First-principles data

At the r²SCAN level, Pt3Rh2 [I4/mmm] shows a G of 104 GPa, a modulus of elasticity of 275 GPa, a Poisson's ratio ν of 0.33, a calculated density of 17.8 g cm⁻³, a bulk modulus of 262 GPa and a universal elastic anisotropy index of 0.18. At the r²SCAN level, Au4MgSr2Si3 [P-4m2] shows a G of 36.4 GPa, a modulus of elasticity of 95.9 GPa, a Poisson's ratio ν of 0.32, a calculated density of 8.66 g cm⁻³, a bulk modulus of 86.5 GPa and a universal elastic anisotropy index of 0.28. According to r²SCAN, AlPd4Mg2Y [R-3m] has a G of 32.1 GPa, a modulus of elasticity of 87.3 GPa, a Poisson's ratio ν of 0.36, a calculated density of 7.24 g cm⁻³, a bulk modulus of 103 GPa and a universal elastic anisotropy index of 0.80. According to r2SCAN+rVV10, Ba6ZrS8 [Fm-3m] has a G of 25.8 GPa, a modulus of elasticity of 64.9 GPa, a Poisson's ratio ν of 0.26, a calculated density of 3.97 g cm⁻³, a bulk modulus of 45.1 GPa and a universal elastic anisotropy index of 0.55. At the r²SCAN level, CoTi4Sb2 [I4/mcm] shows a G of 64.2 GPa, a modulus of elasticity of 157 GPa, a Poisson's ratio ν of 0.22, a calculated density of 6.36 g cm⁻³, a bulk modulus of 94.4 GPa and a universal elastic anisotropy index of 0.06. At the r²SCAN level, CoMnW [Imma] shows a G of 167 GPa, a modulus of elasticity of 408 GPa, a Poisson's ratio ν of 0.22, a calculated density of 13.2 g cm⁻³, a bulk modulus of 244 GPa and a universal elastic anisotropy index of 0.08. At the r²SCAN level, GaNi6Ge [P4/mmm] shows a G of 101 GPa, a modulus of elasticity of 260 GPa, a Poisson's ratio ν of 0.29, a calculated density of 9.28 g cm⁻³, a bulk modulus of 209 GPa and a universal elastic anisotropy index of 0.37. According to r²SCAN, Zn5Y2Ge [Cmcm] has a G of 58.1 GPa, a modulus of elasticity of 143 GPa, a Poisson's ratio ν of 0.23, a calculated density of 6.55 g cm⁻³, a bulk modulus of 87.9 GPa and a universal elastic anisotropy index of 0.21. At the r²SCAN level, GaPt8 [I4/mmm] shows a G of 65.1 GPa, a modulus of elasticity of 180 GPa, a Poisson's ratio ν of 0.38, a calculated density of 19.9 g cm⁻³, a bulk modulus of 260 GPa and a universal elastic anisotropy index of 0.52. According to r²SCAN, Ti4MgSe8 [C2/m] has a G of 29.4 GPa, a modulus of elasticity of 72.6 GPa, a Poisson's ratio ν of 0.23, a calculated density of 4.87 g cm⁻³, a bulk modulus of 43.1 GPa and a universal elastic anisotropy index of 0.91. According to r²SCAN, IrCr2B2 [Pnnm] has a G of 145 GPa, a modulus of elasticity of 358 GPa, a Poisson's ratio ν of 0.24, a calculated density of 10.4 g cm⁻³, a bulk modulus of 225 GPa and a universal elastic anisotropy index of 0.53. At the r²SCAN level, ZrSrTeO6 [P312] shows a G of 44.0 GPa, a modulus of elasticity of 114 GPa, a Poisson's ratio ν of 0.30, a calculated density of 4.99 g cm⁻³, a bulk modulus of 83.1 GPa and a universal elastic anisotropy index of 1.1. According to r2SCAN+rVV10, rock-salt YBi [Fm-3m] has a G of 37.3 GPa, a modulus of elasticity of 92.9 GPa, a Poisson's ratio ν of 0.24, a calculated density of 7.94 g cm⁻³, a bulk modulus of 60.5 GPa and a universal elastic anisotropy index of 1.1. At the r²SCAN level, GaRhRu2Sc4 [R-3m] shows a G of 48.7 GPa, a modulus of elasticity of 130 GPa, a Poisson's ratio ν of 0.34, a calculated density of 6.83 g cm⁻³, a bulk modulus of 135 GPa and a universal elastic anisotropy index of 0.37. At the r2SCAN+rVV10 level, Sc2Rb3Cl9 [R-3c] shows a G of 8.5 GPa, a modulus of elasticity of 22.3 GPa, a Poisson's ratio ν of 0.31, a calculated density of 2.90 g cm⁻³, a bulk modulus of 19.9 GPa and a universal elastic anisotropy index of 2.0. At the r²SCAN level, SnNi2Ca [P63/mmc] shows a G of 34.2 GPa, a modulus of elasticity of 87.9 GPa, a Poisson's ratio ν of 0.28, a calculated density of 5.82 g cm⁻³, a bulk modulus of 60.0 GPa and a universal elastic anisotropy index of 2.1. According to r²SCAN, Zr3Fe8Ga [P3m1] has a G of 69.5 GPa, a modulus of elasticity of 178 GPa, a Poisson's ratio ν of 0.28, a calculated density of 7.60 g cm⁻³, a bulk modulus of 137 GPa and a universal elastic anisotropy index of 0.22. At the r2SCAN+U level, FeGeMoO6 [P42nm] shows a G of 120 GPa, a modulus of elasticity of 309 GPa, a Poisson's ratio ν of 0.29, a calculated density of 5.74 g cm⁻³, a bulk modulus of 239 GPa and a universal elastic anisotropy index of 0.92. At the r²SCAN level, Pt9Y2Ca [R-3m] shows a G of 54.2 GPa, a modulus of elasticity of 148 GPa, a Poisson's ratio ν of 0.36, a calculated density of 14.8 g cm⁻³, a bulk modulus of 181 GPa and a universal elastic anisotropy index of 1.2. At the r²SCAN level, Ca3SbO6 [R-3] shows a G of 38.8 GPa, a modulus of elasticity of 104 GPa, a Poisson's ratio ν of 0.34, a calculated density of 3.90 g cm⁻³, a bulk modulus of 106 GPa and a universal elastic anisotropy index of 0.20. According to r²SCAN, Ni3CoGe4 [Pm] has a G of 74.9 GPa, a modulus of elasticity of 194 GPa, a Poisson's ratio ν of 0.29, a calculated density of 8.29 g cm⁻³, a bulk modulus of 156 GPa and a universal elastic anisotropy index of 1.7. At the r2SCAN+rVV10 level, BiLaTe [P4/nmm] shows a G of 32.3 GPa, a modulus of elasticity of 81.5 GPa, a Poisson's ratio ν of 0.26, a calculated density of 8.09 g cm⁻³, a bulk modulus of 56.0 GPa and a universal elastic anisotropy index of 0.79. According to r²SCAN, AgMgSc2 [P4/mmm] has a G of 43.8 GPa, a modulus of elasticity of 108 GPa, a Poisson's ratio ν of 0.23, a calculated density of 4.36 g cm⁻³, a bulk modulus of 67.5 GPa and a universal elastic anisotropy index of 0.93. At the r²SCAN level, PtYAs [P63/mmc] shows a G of 49.1 GPa, a modulus of elasticity of 130 GPa, a Poisson's ratio ν of 0.32, a calculated density of 9.84 g cm⁻³, a bulk modulus of 114 GPa and a universal elastic anisotropy index of 0.33.